Cr³⁺ in K2NaScF6 by embedded-cluster CASCI(3,5) on r2SCAN orbitals => position of the ²E level 1.965 eV, Stokes shift of the ⁴T_2 state 0.346 eV, emission photon energy 1.418 eV
Cs2KGaF6:Cr³⁺ at 1 GPa by embedded-cluster CASCI(3,5) on r2SCAN orbitals => position of the ²E level 1.971 eV, Stokes shift of the ⁴T_2 state 0.338 eV, emission photon energy 1.425 eV
Cr³⁺ in Cs2LiScCl6 by embedded-cluster CASCI(3,5) on r2SCAN orbitals => position of the ²E level 1.716 eV, E_abs(⁴A_2 → ⁴T_2) 1.368 eV, emission photon energy 1.036 eV
Cr³⁺ in Cs2NaInCl6 by our DFT code and PySCF (periodic CASCI) => position of the ²E level 1.686 eV, E_abs(⁴A_2 → ⁴T_2) 1.395 eV, emission photon energy 1.030 eV
Cr³⁺-doped Cs2KYCl6 at 1 GPa by our DFT code and PySCF (cRPA) => position of the ²E level 1.265 eV, E_abs(⁴A_2 → ⁴T_2) 1.142 eV, Stokes shift of the ⁴T_2 state 0.205 eV, emission photon energy 0.9372 eV
Cr³⁺-doped Cs2NaYF6 at 6 GPa by VASP and PySCF (embedded CASSCF) => position of the ²E level 2.442 eV, E_abs(⁴A_2 → ⁴T_2) 1.797 eV, emission photon energy 1.462 eV
Cs2KAlBr6:Cr³⁺ at 1 GPa by embedded-cluster CASCI(3,5) on r2SCAN orbitals => position of the ²E level 1.679 eV, Stokes shift of the ⁴T_2 state 0.259 eV, emission photon energy 1.044 eV
Cr³⁺-doped Rb2NaScF6 at 7 GPa by VASP and PySCF (embedded CASSCF) => position of the ²E level 2.442 eV, E_abs(⁴A_2 → ⁴T_2) 1.867 eV, Stokes shift of the ⁴T_2 state 0.301 eV, emission photon energy 1.566 eV
Cr³⁺-doped Cs2LiInF6 at 4 GPa by VASP and PySCF (embedded CASSCF) => position of the ²E level 2.441 eV, Stokes shift of the ⁴T_2 state 0.361 eV, emission photon energy 1.418 eV
Cr³⁺-doped Rb2LiInF6 at 4 GPa by our DFT code and PySCF (periodic CASCI) => position of the ²E level 1.936 eV, E_abs(⁴A_2 → ⁴T_2) 1.856 eV, Stokes shift of the ⁴T_2 state 0.434 eV, emission photon energy 1.423 eV
Cr³⁺-doped Cs2NaInBr6 at 1.5 GPa by VASP and PySCF (embedded CASSCF) => position of the ²E level 2.358 eV, Stokes shift of the ⁴T_2 state 0.268 eV, emission photon energy 1.152 eV
Cr³⁺-doped Rb2KAlF6 at 8 GPa by VASP and PySCF (embedded CASSCF) => position of the ²E level 2.443 eV, Stokes shift of the ⁴T_2 state 0.271 eV, emission photon energy 1.831 eV
Cr³⁺ in K2LiGaF6 by our DFT code and PySCF (periodic CASCI) => position of the ²E level 1.943 eV, E_abs(⁴A_2 → ⁴T_2) 1.840 eV, emission photon energy 1.443 eV
Cr³⁺ in K2NaAlF6 by our DFT code and PySCF (periodic CASCI) => position of the ²E level 1.958 eV, E_abs(⁴A_2 → ⁴T_2) 1.910 eV, emission photon energy 1.541 eV